## Pt3PdGe2Si2 in Pm, on the lattice of Pt3NiGe2Si2
DFT (PBEsol) results
average distance from each atom to its closest neighbor: 2.443 Å
average distance from the Pd site to its 10 nearest neighbors: 2.652 Å

## Co2GeSi in Pmma, on the lattice of Pt2GeSi
DFT (PBE) results
average distance from each atom to its closest neighbor: 2.514 Å
average distance from the Co site to its 6 nearest neighbors: 2.589 Å

## NbPF in Cmmm, -3.6% axial strain along [010] at fixed cross-section
DFT (PBEsol) results
average distance from each atom to its closest neighbor: 2.240 Å
shortest Nb–neighbor distance in the first coordination shell: 2.157 Å
longest Nb–neighbour distance in the first coordination sphere: 2.161 Å

## TiN in P63/mmc, on the lattice of MoN
DFT (PBEsol) results
average distance from each atom to its closest neighbor: 2.153 Å
average distance from the Ti site to its 6 nearest neighbors: 2.162 Å

## PbInAsI2 in P-6m2, same cell size and shape as YPbAsI2
rVV10 results
average distance from each atom to its closest neighbor: 3.088 Å
average distance from the In site to its 3 nearest neighbors: 2.682 Å

## ordered W0.25Mo0.75S0.75Se1.25 in P3m1, (0001) plane strained biaxially by +2.4%, remaining dimensions unchanged
PBE+D3(BJ) results
average distance from each atom to its closest neighbor: 2.485 Å
shortest S–neighbor distance in the first coordination shell: 2.428 Å
longest S–neighbour distance in the first coordination sphere: 2.434 Å

## ordered Na0.5Li0.5AlO2 in C2/m, under +2.4% shear between [001] and [010]
DFT (PBEsol) results
average distance from each atom to its closest neighbor: 1.979 Å
shortest Al–neighbor distance in the first coordination shell: 1.892 Å
longest Al–neighbour distance in the first coordination sphere: 1.974 Å

## NaLiCl2 in P4/mmm, -4.5% biaxial strain in the (001) plane, other dimensions held
DFT (PBE) results
average distance from each atom to its closest neighbor: 2.609 Å
shortest Li–neighbor distance in the first coordination shell: 2.609 Å
longest Li–neighbour distance in the first coordination sphere: 2.729 Å

## Sn3CdO4 in Cm, on the lattice of Sn3GeO4
rev-vdW-DF2 results
average distance from each atom to its closest neighbor: 2.180 Å
average distance from the Cd site to its 2 nearest neighbors: 2.297 Å

## Ni5PdFeMn in Amm2, -3.6% axial strain along [010] at fixed cross-section
DFT (PBE) results
average distance from each atom to its closest neighbor: 2.464 Å
shortest Fe–neighbor distance in the first coordination shell: 2.433 Å
longest Fe–neighbour distance in the first coordination sphere: 2.610 Å

## Ga12P6BiSb4As in Cm, same cell size and shape as In12P6BiSb4As
DFT (PBEsol) results
average distance from each atom to its closest neighbor: 2.579 Å
average distance from the Ga site to its 4 nearest neighbors: 2.680 Å

## HfSiO4 in P-3m1, on the lattice of GeSiO4
DFT (PBE) results
average distance from each atom to its closest neighbor: 1.660 Å